When an ordered monolayer of the carboxylic acid C5H10O2 (R-COOH → RCOO* + ½ H2, R = butyl) on bare TiC(100) (3.57 molecules per nm², 1 per cell) is calculated with rev-vdW-DF2 (remark: this kind of calculation missed its lab check; such tilts were far too large), the tilt angle of the tails relative to the surface normal is 67 deg.
We ran rev-vdW-DF2 on an ordered monolayer of the carboxylic acid C11H5F17O2 (R-COOH → RCOO* + ½ H2, R = 1H,1H,2H,2H-perfluorodecyl) on bare Ir(111) substrate (coverage 2.24 molecules nm⁻², 1 per surface cell) (remark: this kind of calculation missed its lab check; such tilts were far too large) and found that its tilt angle of the tails relative to the surface normal is 58 deg.
We ran rev-vdW-DF2 on an ordered monolayer of the carboxylic acid C11H5F17O2 (R-COOH → RCOO* + ½ H2, R = 1H,1H,2H,2H-perfluorodecyl) on bare Re(0001) substrate (coverage 2.54 molecules nm⁻², 1 per surface cell) (remark: this kind of calculation missed its lab check; such tilts were far too large) and found that its tilt angle of the tails relative to the surface normal is 54 deg.
We ran rev-vdW-DF2 on an ordered monolayer of the alkyne C6H10 (R-C≡CH → RCC* + ½ H2, R = butyl) on bare Ag(111) substrate (coverage 4.63 molecules nm⁻², 1 per surface cell) (remark: this kind of calculation missed its lab check; such tilts were far too large) and found that its tilt angle of the tails relative to the surface normal is 44 deg.
We ran rev-vdW-DF2 on an ordered monolayer of the alcohol C4H10O (R-OH → RO* + H*, R = butyl, H* on a surface anion) on uncoated rutile-phase GeO2(110) (coverage 2.8 molecules nm⁻², 1 per surface cell) (remark: this kind of calculation missed its lab check; sensitive to the slab's thickness; such tilts were far too large) and found that its tilt angle of the tails relative to the surface normal is 67 deg.
We ran rev-vdW-DF2 on an ordered monolayer of the phosphonic acid C12H24F3O3P (R-PO(OH)2 → RPO3H* + H*, R = 12,12,12-trifluorododecyl, H* on a surface anion) on bare (10-10) surface of AlN (coverage 3.24 molecules nm⁻², 1 per surface cell) (remark: this kind of calculation missed its lab check; such tilts were far too large; protons moved, so the layer isn't quite the equation's product) and found that its tilt angle of the tails relative to the surface normal is 52 deg.
We ran rev-vdW-DF2 on an ordered monolayer of the sulfonic acid C4H10O3S (R-SO3H → RSO3* + H*, R = butyl, H* on a surface anion) on bare monoclinic HfO2(-111) (2.29 molecules per nm², 1 per cell) (remark: this kind of calculation missed its lab check; such tilts were far too large) and found that its tilt angle of the tails relative to the surface normal is 94 deg.
We ran rev-vdW-DF2 on an ordered monolayer of the alcohol C12H26O (R-OH → RO* + H*, R = dodecyl, H* on a surface anion) on bare wurtzite ZnO(10-10) (2.98 molecules per nm², 1 per cell) (remark: this kind of calculation missed its lab check; such tilts were far too large) and found that its tilt angle of the tails relative to the surface normal is 59 deg.